Crystal	Symmetry	Theory	Result
barium titanium vanadium oxide Ba2TiVO6	I4/mmm, tetragonal	r2SCAN+U	field gradient Vzz (Ba) -2.48 ×10²¹ V/m²; field gradient's asymmetry (Ba) 0.00; quadrupole coupling size (Ba) 14.1 MHz; highest NQR line (Ba) 7.07 MHz; field gradient Vzz (Ti) 5.51 ×10²¹ V/m²; field gradient's asymmetry (Ti) 0.00
C10H12N2O3S	P-1, triclinic	r2SCAN+rVV10	field gradient Vzz (S) -4.82 ×10²¹ V/m²; field gradient's asymmetry (S) 0.45; quadrupole coupling size (S) 8.09 MHz; highest NQR line (S) 4.18 MHz
intermetallic WNi4Pt3	C2/m, monoclinic	DFT-r2SCAN	field gradient Vzz (W) 15.2 ×10²¹ V/m²; field gradient's asymmetry (W) 0.10
Eu2SiSe4	P2_1/m, monoclinic	r2SCAN+rVV10	field gradient Vzz (Si) 0.42 ×10²¹ V/m²; field gradient's asymmetry (Si) 0.06
Mn2GeCl6	C2/m, monoclinic	r2SCAN+U+rVV10	field gradient Vzz (Mn) -1.52 ×10²¹ V/m²; field gradient's asymmetry (Mn) 0.19; quadrupole coupling size (Mn) 12.2 MHz; highest NQR line (Mn) 3.62 MHz; field gradient Vzz (Ge) -2.19 ×10²¹ V/m²; field gradient's asymmetry (Ge) 0.33
AgMg3C4O12	C2, monoclinic	DFT-r2SCAN	field gradient Vzz (Ag) -11.0 ×10²¹ V/m²; field gradient's asymmetry (Ag) 0.57
LiHF	Fmmm, orthorhombic	r2SCAN+rVV10	field gradient Vzz (Li) 0.174 ×10²¹ V/m²; field gradient's asymmetry (Li) 0.05; quadrupole coupling size (Li) 0.168 MHz; highest NQR line (Li) 0.084 MHz; field gradient Vzz (H) 3.15 ×10²¹ V/m²; field gradient's asymmetry (H) 0.03
Rb2U3O20I4	P-1, triclinic	DFT-r2SCAN	field gradient Vzz (Rb) 2.31 ×10²¹ V/m²; field gradient's asymmetry (Rb) 0.82; quadrupole coupling size (Rb) 7.47 MHz; highest NQR line (Rb) 4.13 MHz
PbSiTe3	C2/m	r2SCAN+rVV10	field gradient Vzz (Pb) -15.2 ×10²¹ V/m²; field gradient's asymmetry (Pb) 0.91; field gradient Vzz (Si) -2.66 ×10²¹ V/m²; field gradient's asymmetry (Si) 0.65
plutonium osmium phosphide PuOs4P12	Im-3, cubic	DFT-r2SCAN	field gradient Vzz (P) -6.21 ×10²¹ V/m²; field gradient's asymmetry (P) 0.49
tantalum chromium gallium carbide TaCrGaC	P6_3mc, hexagonal	DFT-r2SCAN	field gradient Vzz (C) 0.41 ×10²¹ V/m²; field gradient's asymmetry (C) 0.00
ZnLiP3O9	P2_12_12_1, orthorhombic	DFT-r2SCAN	field gradient Vzz (Li) 0.11 ×10²¹ V/m²; field gradient's asymmetry (Li) 0.59; quadrupole coupling size (Li) 0.106 MHz; highest NQR line (Li) 0.056 MHz; field gradient Vzz (Zn) -1.36 ×10²¹ V/m²; field gradient's asymmetry (Zn) 0.83
silver bismuth cobalt fluoride AgBiCoF6	P-31c, trigonal	r2SCAN+U	field gradient Vzz (Ag) 3.09 ×10²¹ V/m²; field gradient's asymmetry (Ag) 0.00; field gradient Vzz (Bi) 20.5 ×10²¹ V/m²; field gradient's asymmetry (Bi) 0.00; quadrupole coupling size (Bi) 209 MHz; highest NQR line (Bi) 34.9 MHz
barium bismuth aluminum sulfide Ba2BiAlS5	Cmc2_1, orthorhombic	r2SCAN+rVV10	field gradient Vzz (Bi) -25.1 ×10²¹ V/m²; field gradient's asymmetry (Bi) 0.12; quadrupole coupling size (Bi) 256 MHz; highest NQR line (Bi) 42.6 MHz; field gradient Vzz (Al) -1.58 ×10²¹ V/m²; field gradient's asymmetry (Al) 0.50
AuCu2GeSe4	I-42m, tetragonal	DFT-r2SCAN	field gradient Vzz (Cu) -0.88 ×10²¹ V/m²; field gradient's asymmetry (Cu) 0.00; quadrupole coupling size (Cu) 4.66 MHz; highest NQR line (Cu) 2.33 MHz; field gradient Vzz (Ge) -0.81 ×10²¹ V/m²; field gradient's asymmetry (Ge) 0.00
Sr3Na3Sb2As	P-62m, hexagonal	r2SCAN+rVV10	field gradient Vzz (Na) 0.40 ×10²¹ V/m²; field gradient's asymmetry (Na) 0.94; quadrupole coupling size (Na) 1.01 MHz; highest NQR line (Na) 0.574 MHz; field gradient Vzz (Sr) 4.13 ×10²¹ V/m²; field gradient's asymmetry (Sr) 0.15
La3AsNS	P2_1/m, monoclinic	r2SCAN+rVV10	field gradient Vzz (As) 7.25 ×10²¹ V/m²; field gradient's asymmetry (As) 0.00; quadrupole coupling size (As) 54.5 MHz; highest NQR line (As) 27.2 MHz; field gradient Vzz (N) -1.28 ×10²¹ V/m²; field gradient's asymmetry (N) 0.39
lanthanum yttrium sulfide La5YS6	C2/m, monoclinic	DFT-r2SCAN	field gradient Vzz (Y) 0.53 ×10²¹ V/m²; field gradient's asymmetry (Y) 0.02
sodium chromium zirconium fluoride NaCrZr2F11	C2/m, monoclinic	r2SCAN+U	field gradient Vzz (Na) 1.71 ×10²¹ V/m²; field gradient's asymmetry (Na) 0.35; quadrupole coupling size (Na) 4.30 MHz; highest NQR line (Na) 2.20 MHz; field gradient Vzz (Cr) 11.5 ×10²¹ V/m²; field gradient's asymmetry (Cr) 0.06
CdHF13As2	P2_1/c, monoclinic	DFT-r2SCAN	field gradient Vzz (Cd) 3.69 ×10²¹ V/m²; field gradient's asymmetry (Cd) 0.89; field gradient Vzz (H) 4.13 ×10²¹ V/m²; field gradient's asymmetry (H) 0.02; quadrupole coupling size (H) 0.286 MHz; highest NQR line (H) 0.215 MHz
Cu2LaAs2O4Se2	C2/m, monoclinic	DFT-r2SCAN	field gradient Vzz (La) 3.48 ×10²¹ V/m²; field gradient's asymmetry (La) 0.89; quadrupole coupling size (La) 17.3 MHz; highest NQR line (La) 3.39 MHz; field gradient Vzz (Cu) 2.78 ×10²¹ V/m²; field gradient's asymmetry (Cu) 0.22
rubidium tin vanadium bromide RbSn2VBr8	P-1, triclinic	r2SCAN+U+rVV10	field gradient Vzz (Rb) -2.40 ×10²¹ V/m²; field gradient's asymmetry (Rb) 0.84; quadrupole coupling size (Rb) 7.75 MHz; highest NQR line (Rb) 4.31 MHz; field gradient Vzz (Sn) -8.16 ×10²¹ V/m²; field gradient's asymmetry (Sn) 0.22
intermetallic La3Cu9Ga2	Immm, orthorhombic	DFT-r2SCAN	field gradient Vzz (Ga) 5.35 ×10²¹ V/m²; field gradient's asymmetry (Ga) 0.68; quadrupole coupling size (Ga) 22.1 MHz; highest NQR line (Ga) 11.9 MHz
intermetallic Ca8IrIn2	C2/m, monoclinic	DFT-r2SCAN	field gradient Vzz (In) -8.27 ×10²¹ V/m²; field gradient's asymmetry (In) 0.59; quadrupole coupling size (In) 154 MHz; highest NQR line (In) 25.0 MHz